When the band of the bend of OH bonded to Ga and In (the lower in wavenumber of 2 such; one mode per cell) at the reacting site after the step O-H* + HfCl4 → O-HfCl3* + HCl on amorphous InGaZnO4 surface with 6.9 OH groups per nm² (1.2 nm² surface cell) is calculated with GGA-PBEsol (remark: not checked against measurements; one small patch, and a learned potential made the glass; the product may have lower forms), the surface-normal component of the infrared intensity per cell is 7.6 km/mol. We ran PBEsol at r2SCAN's lattice on a defect pair of a F atom occupying an O lattice site and a La atom occupying a Hf lattice site (F_{O}–La_{Hf}) in zircon-type hafnium silicate (charge 0, Cs symmetry, local vibrational mode: the only one, mainly a stretch of Si-F, in a phonon gap) (remark: its lab check passed, but had no case like this) and found that its ν_harm is 757 1/cm. We ran r2SCAN on r2SCAN+rVV10 geometries on a surface Ga atom (bonded to 3 O, and to Cl of the adsorbate; 0.1 Å below the adsorbate-free surface's top heavy atom; Ga-O 1.81 to 1.87 Å, Ga-adsorbate Cl 2.31 Å) beside reacted SiMe3Cl (split into C3H9Si (on O) and Cl (on Ga)) on adsorbate-free β-Ga2O3(010) (at a coverage of 0.73/nm²) (remark: the surface is metastable, as it has a lower form; other products may be lower) and found that its Ga Bader charge (ground state) is 1.85 e and its final-state Bader charge of Ga, including the core-hole charge is 2.21 e. We ran RPBE//rev-vdW-DF2 on adsorbed SiFI3 on ZrSi2(021) (axes c < a < b) with Si termination (remark: the same calculation in rev-vdW-DF2 missed its lab check; some starts fell apart, so it may be short-lived) and found that its binding energy to the surface (negative if bound) is 0.19 eV and its formation energy referenced to gas-phase HF, SiH4, HI and H2 is -2.62 eV. We ran GGA-PBEsol on the band of the antisymmetric Si-C stretch of CH3 bonded to Si (mixed with the rock of CH3 bonded to Si; 2 modes per cell) at the reacting site after the step O-H* + SiMe3(NMe2) → O-SiMe3* + HNMe2 on hydroxylated monoclinic ZrO2(-111), with 4.5 bridging OH per nm² (1.3 nm² cell) (remark: the product may have lower forms) and found that its mean bond distance of the stretching bonds is 1.872 Å. When thermal ALD of MoSi2 on Mo/Si-terminated tetragonal MoSi2(110) from MoO2Br2, then Si3H8 (doses: 10 Pa for 2 s then 100 Pa for 10 s, with 5 s purges) is calculated with a mean-field microkinetic model on RPBE//rev-vdW-DF2 (worse than guessing on published processes) (remark: this model missed its lab check; some by-products' volatility is assumed; no growth of MoSi2, with solid SiO2 favoured; that may be false, as this functional puts deposition too far uphill; not yet steady), the net areal density of Mo atoms added per cycle at 200 °C is 0.013 atoms/nm² and the net areal density of Si atoms added per cycle at 200 °C is 0.025 atoms/nm². We ran r2SCAN + T-matrix and Boltzmann transport on Ni at an interstitial site (Ni_{i}) in B4 zinc oxide (orientation-averaged, defect charge +2, spin moment 2 μB, neglecting scattering by free electrons and holes) (remark: this method missed its lab check on dopants that give free carriers; the defect's scattering is probably a little low; leaves out scattering by the defect's spin or reorientation) and found that its 300 K lattice thermal conductivity at a defect density of 1E17 cm-3 is 48.0 W/m-K, its phonon heat conductivity for 1 × 10¹⁸ defects per cubic centimetre at 300 K is 47.6 W/m-K, its κL at 300 K with 1 × 10¹⁹ defects/cm³ is 43.9 W/m-K, its lattice thermal conductivity at 300 K for a defect concentration of 1 × 10²⁰ cm⁻³ is 28.9 W/m-K and its lattice thermal conductivity at 300 K for a defect concentration of 1 × 10²¹ cm⁻³ is 11.8 W/m-K. We ran rev-vdW-DF2 on CH3CH(CH3)OH on the (0001) face of ruthenium precovered by N,N′-dimethylacetamidinate at 3.1 per nm² (1.59 nm² cell, Me-amd: N,N'-dimethylacetamidinate) (remark: this method missed its lab check on clean surfaces; the clean surface's cell may differ in width; it binds differently on the clean surface) and found that its weakening of adsorption relative to the clean surface (positive if weaker) is 0.52 eV. When a defect pair of a Ca atom occupying a Ga lattice site and a Mn atom occupying a Ga lattice site (Ca_{Ga}–Mn_{Ga}) in hexagonal gallium nitride (charge state +1, S = 1, approximately Cs symmetry) is calculated with PBEsol on HSE06 geometries, the spin population summed over all Ca atoms is 0.01 electrons, the spin population summed over all Ga atoms is 0.12 electrons, the spin population summed over all Mn atoms is 1.72 electrons and the spin population summed over all N atoms is 0.16 electrons. When a defect pair of a Li atom occupying an Al lattice site and a Sc atom occupying an Al lattice site (Li_{Al}–Sc_{Al}) in wurtzite aluminum nitride [No. 186] (charge 0, spin 1, about Cs symmetry, nucleus: N with 2 Al at 1.83 Å, 1 Li at 1.96 Å and 1 Sc at 2.02 Å, 3.17 Å from the atom with the most spin) is calculated with HSE, the ¹⁴N isotropic hyperfine coupling constant is 6.08 MHz, the ¹⁴N anisotropic hyperfine constant b (A∥ = a + 2b) is 3.87 MHz, the ¹⁴N NQCC is -1.43 MHz, the electric field gradient asymmetry parameter is 0.78, the Voronoi spin population of the atom is 0.176 electrons and the s-orbital spin population in the atom's PAW sphere is 0.007 electrons. When monolayer α-In2Se3-type In2SeTe2 whose planes run Se, In, Te, In, Te from the bottom (fixed-lattice homogeneous switching, polar form whose fourfold metal lies below) is calculated with HSE06 on r2SCAN+rVV10 geometries (remark: not checked against measurements; not at this method's own saddle), the forward switching barrier from the polar form is 63.13 meV per 5-atom cell. We ran HSE on Y on Zr's site in HfZrO4 [Pc] (polar orthorhombic phase, Hf and Zr in alternate (001) planes, charge 0, spin 1/2, about C1 symmetry, nucleus: O with 2 Hf at 2.05 to 2.28 Å and 1 Zr at 2.18 Å, 2.39 Å from the atom with the most spin) (remark: a lower, rearranged state exists) and found that its isotropic hyperfine interaction with the oxygen-17 nucleus is -36.1 MHz, its electron–nuclear dipolar coupling constant T for ¹⁷O (A∥ = A_iso + 2T) is -43.6 MHz, its ¹⁷O nuclear quadrupole coupling e²Qq/h is -4.34 MHz, its electric field gradient asymmetry parameter is 0.44, its Voronoi spin population of the atom is 0.265 electrons and its s-orbital spin population in the atom's PAW sphere is 0.006 electrons. When gaseous Mo(EtCp)(CO)2 (name: dicarbonyl(ethylcyclopentadienyl)molybdenum) is calculated with binary-encounter-Bethe (BEB) theory on Hartree-Fock orbitals with an ωB97M-V threshold (remark: not checked against measurements; its ionization threshold is unsure), the Maxwellian electron-impact ionization rate coefficient at Te = 2 eV is 1.6e-15 m³/s and the Maxwellian electron-impact ionization rate coefficient at Te = 3 eV is 8.4e-15 m³/s. When B1 ZnO with 1 substitutional Be on the Zn sublattice per 16-formula-unit supercell (T = 0 K, single domain, constant-strain conditions, stress-free R3m geometry, pseudo-cubic c ≥ b ≥ a) is calculated with GGA-PBEsol (remark: the same calculation in r2SCAN+rVV10 missed its lab check; the gap is narrow, which makes responses unsure), the lowest eigenvalue of ε(0) is 24.7, the middle eigenvalue of ε_static is 26.5 and the largest principal static dielectric constant is 26.5. When a C atom (bonded to H, 2 C and Hf; one of 5 alike) of intact adsorbed HfCp(NMe2)3 on F-terminated monoclinic HfO2(001) (7.6 bridging F/nm²) (at a coverage of 0.95/nm²) is calculated with r2SCAN+rVV10 (remark: one of several forms of this termination; the surface is metastable, as it has a lower form), the bonded C–H distance is 1.07 Å, the minimum bond distance r_min(C–C) is 1.40 Å, the longest C-C bond distance is 1.41 Å, the bonded C–Hf distance is 2.65 Å and the z coordinate relative to the highest non-hydrogen atom of the slab without adsorbate is 2.9 Å. When a C atom (in C10H24N3W; bonded to N and 3 C; one of 2 alike) of the adsorbed product of the step O-H* + W(NtBu)2(NMe2)2 → O-W(NtBu)2(NMe2)* + HNMe2 on hydroxylated α-Al2O3(0001), with 15.3 bridging OH per nm² (coverage 0.73 per nm²) is calculated with r2SCAN+rVV10 (remark: the product may have lower forms), the bonded C–N distance is 1.44 Å, the minimum bond distance r_min(C–C) is 1.53 Å, the longest C-C bond distance is 1.54 Å and the z coordinate relative to the highest non-hydrogen atom of the slab without adsorbate is 3.5 Å. We ran rev-vdW-DF2 on an ordered monolayer of the carboxylic acid C12H24O3 (R-COOH → RCOO* + ½ H2, R = 11-hydroxyundecyl) on bare (110)-oriented NiAl surface (molecular coverage 4.33 nm⁻², 1 per periodic cell) (remark: this kind of calculation missed its lab check) and found that its ML thickness (top atom of uncoated substrate to top atom of film, leaving out H) is 14.3 Å. We ran PBEsol ΔSCF on r2SCAN+rVV10 geometries on a surface Si atom (bonded to 3 Si, and to N of the adsorbate; 1.4 Å below the adsorbate-free surface's top heavy atom) beside reacted ZrCp(NMe2)3 (split into C9H17FN2Zr (with F from the slab, on F) and C2H6N (on Si)) on Si(100)-(2×1), with one F on each dimer atom (coverage 0.85 per nm²) (remark: its lab check passed, but had no case like this; other products may be lower; less sure, as electrons probably drifted into a level that the hole pulls down) and found that its BE(Si 2p3/2) relative to E_vac of the surface prior to adsorption (single-line experimental calibration) is 106.06 eV and its binding energy offset of the silicon 2p3/2 photoemission peak from the substrate's own peak is 0.43 eV. When the ligand-exchange pathway from SnHCl + SiH4 to SnH2 + SiH3Cl in the gas phase is calculated with CCSD(T)//ωB97X-D3(BJ) (remark: not checked against measurements; its basis overbinds saddles with such heavy atoms, so the barrier is probably too low), the enthalpy of activation at 298 K (singlet pathway, from separated reactants) is 69.0 kJ mol⁻¹. We ran HSE06 on r2SCAN geometries on an O atom (bonded to 1 In and 3 Ga; to 1 In and 2 Ga without the defect; 2.61 Å from the defect) at interstitial H (charge -1; as H on metal; nearest metals Ga at 1.7 Å, Ga at 2.0 Å, In at 3.1 Å, In at 3.1 Å and In at 3.3 Å) in amorphous indium gallium oxide with an atomic In:Ga ratio of 1:1 (remark: such values missed their lab check; a learned potential made the glass; usually not the lowest form at this charge) and found that its electric quadrupole coupling constant C_Q of the O-17 nucleus is 4.09 MHz. We ran HSE on a Si vacancy near the SiO2/4H-SiC(1-100) interface (0.2 Å into the 4H-SiC from interface 2, at a site bonded to 3 C + 1 O, Fermi level at the VBM of 4H-SiC, against Si) (remark: one site in one model; a broken-symmetry spin state; not checked against measurements) and found that its ΔEf, charge state -1 is 10.45 eV. We ran RPBE//rev-vdW-DF2 on the surface reaction CH3CH2OH_ads → CH3CHOH_ads + H_ads on Mo(110) with 1.7 × 10¹⁴ cm⁻² of preadsorbed C6H6 (supercell area of 1.75 nm²) (remark: the clean surface's cell may differ in width) and found that its change in apparent activation energy relative to the clean surface, both measured from the gas phase is 0.46 eV. We ran harmonic transition-state theory on rev-vdW-DF2 on the reaction Al(C2H5)(acac)* → Al(acac)* + C2H5* on Al/Ru-terminated RuAl(110) (acac: acetylacetonate) (remark: this method missed its lab check on barriers) and found that its log10 k_fwd (s⁻¹) at 200 °C is 8.5, its log10 k_fwd (s⁻¹) at 300 °C is 9.7, its log10 k_fwd (s⁻¹) at 400 °C is 10.4 and its log10(k_rev/s⁻¹) at 300 °C, per site at unit coverages is 10.6. When a bilayer of WSiGeN4 (N-Ge-N-W-N-Si-N from the bottom) on WSiGeN4 (N-Si-N-W-N-Ge-N from the bottom) midway between AbBcBbA BcCaCcB and AbBcBbA CaAbAaC stacking (site letters run upward through the stack, cations lowercase and anions uppercase) is calculated with rev-vdW-DF2 (remark: not checked against measurements), the total energy relative to AbBcBbA BcCaCcB stacking is 12.23 meV per unit cell and the perpendicular distance between facing atomic planes of neighbouring layers is 2.993 Å. We ran PBE0-D3(BJ)//ωB97X-D3(BJ) on the ligand-exchange pathway from InCl3 + SiF4 to InCl2F + SiClF3 in the gas phase (remark: not checked against measurements; the saddle lies below the separated products; part of the path wasn't followed, so the barrier may be higher) and found that its H(TS) − ΣH(isolated reactants) at 298 K for the singlet path is 58.9 kJ mol⁻¹. We ran r²SCAN on LuAlSi [No. 63] (remark: not checked against measurements) and found that its Si-s fraction of the projected DOS at the Fermi energy is 3 %, its Si p-state weight in the summed PDOS at EF is 26 % and its percentage Si d character of the projected density of states at the Fermi level is 1 %. We ran transition-state theory with Eckart tunneling on PW6B95-D3(BJ)//ωB97X-D3(BJ) on the gas-phase reaction CrO2Cl2 + H2O2 → CrO2(OOH)Cl + HCl (remark: the same calculation in ωB97M-V missed its lab check on rates) and found that its log10 k at 100 °C (high-pressure limit, k in cm³ molecule⁻¹ s⁻¹) is -25.4, its log10 k at 200 °C (high-pressure limit, k in cm³ molecule⁻¹ s⁻¹) is -23.1, its log10 k at 300 °C (high-pressure limit, k in cm³ molecule⁻¹ s⁻¹) is -21.6 and its log10 k at 400 °C (high-pressure limit, k in cm³ molecule⁻¹ s⁻¹) is -20.6. We ran ωB97M-V//ωB97X-D3(BJ) on gaseous Ir(NCMe) (name: (acetonitrile)iridium) (remark: not checked against measurements; a ground state's spin is unsure) and found that its adiabatic electron affinity (anion optimises to a rearranged structure) is 0.99 eV. We ran harmonic transition-state theory on rev-vdW-DF2 on breakdown of Si(CH3)2 already adsorbed on platinum (111) into SiCH3* and CH3* (remark: this method missed its lab check on barriers) and found that its log10 k_fwd (s⁻¹) at 200 °C is 8.1, its log10 k_fwd (s⁻¹) at 300 °C is 8.7, its log10 k_fwd (s⁻¹) at 400 °C is 9.2 and its log10(k_rev/s⁻¹) at 300 °C, per site at unit coverages is 4.5. We ran RPBE//rev-vdW-DF2 on the elementary step BF3* + * → BF2* + F* on Ir(100) and found that its activation energy from the adsorbed reactant is 0.99 eV and its apparent activation energy relative to the gas-phase reactant is 1.07 eV. We ran rev-vdW-DF2//r2SCAN+rVV10 on the etch step (*Ge)(*Si)(*SiI)GeI → (*Ge)(*Si)GeI2 + *Si (I moving from its neighbour; once the site has reacted with 1 I2) on adsorbate-free Si0.5Ge0.5(100)-p(2×2) (buckled dimers) (cell area 1.22 nm²) (remark: r2SCAN+rVV10 missed its lab check on barriers; a higher saddle may lie on the way; one random arrangement of the alloy; other bonds change too; the saddle covers only a later part of the step) and found that its kinetic barrier is 0.34 eV. We ran HSE06 at r2SCAN's lattice on interstitial C (C_{i}) in diamond (carbon) (charge -2, Cs symmetry, local vibrational mode: the highest of 3 found about its light atoms, mainly a stretch of C-C) (remark: the structure may be metastable in r2SCAN) and found that its ν_harm is 1901 1/cm.